At the hybrid DFT (HSE06) level, the (110) Y₃MoO₇ surface in No. 20 (terminated by half a plane of O over 2 O, 2 Y, 2 Y, 2 O, 2 O and 3 O, from the bulk band edges) shows an electron affinity of 4.06 eV.

According to DFT (r2SCAN), the (310) Sr₂LaCu₂GaO₇ surface in No. 46 (terminated by Cu over Sr, from the bulk band edges) has an electron affinity of 3.58 eV.

According to hybrid DFT (HSE06), the (110) MnGa₂F₆ surface in No. 15 (terminated by F over Ga and F, from the bulk band edges) has an electron affinity of 3.35 eV.

According to hybrid DFT (HSE06), the (101̄) Ca₂Sb₂S₅ surface in No. 14 (terminated by Sb₂S over S, from the bulk band edges) has an electron affinity of 3.55 eV.

At the hybrid DFT (HSE06) level, the (001) Rb₃SmP₂S₈ surface in No. 4 (terminated by Rb over S, from the bulk band edges) (remark: 4f levels left out) shows an electron affinity of 1.99 eV.

At the hybrid DFT (HSE06) level, the (0001) Ba₂La₃Si₃O₁₂F surface in No. 176 (terminated by half a plane of Ba over 3 O, La₃Si₃O₆F, 3 O, 2 Ba and 3 O, from the bulk band edges) shows an electron affinity of -0.22 eV.

According to DFT (r2SCAN), the (10-10) surface of NaBaPdH3 in P63/mmc (ending in BaPdH over 2 H, from the bulk band edges) has an electron affinity of 1.32 eV.

According to r2SCAN+rVV10, the (100) surface of MgHg2S3 in Imm2 (ending in MgHg2S3 over MgHg2S3, from the bulk band edges) has an electron affinity of 5.08 eV.

At the hybrid DFT (HSE06) level, the (110) surface of La4N2Se3 in C2/c (ending in LaN over Se, from the bulk band edges) shows an electron affinity of 2.31 eV.

At the hybrid DFT (HSE06) level, the (111) surface of Mg2GeO4 in Fd-3m (ending in half a plane of Mg over 4 O, from the bulk band edges) shows an electron affinity of 0.45 eV.

At the DFT (r2SCAN) level, the (10-11) surface of KLuS2 in R-3m (ending in half a plane of K over S, from the bulk band edges) shows an electron affinity of 1.87 eV.

According to hybrid DFT (HSE06), the (10-11) surface of CaZn2As2 in P-3m1 (ending in Zn over As, from the bulk band edges) has an electron affinity of 2.78 eV.